Simulation summary

PW91 predicts that HfTaN2 (space group P-6m2, #187) (remark: doubtful) has a mean Fermi velocity of 4.800 10⁵ m/s.
r²SCAN+rVV10 predicts that BePbSTe (space group R3m, #160) has a mean Fermi velocity of 12.09 10⁵ m/s.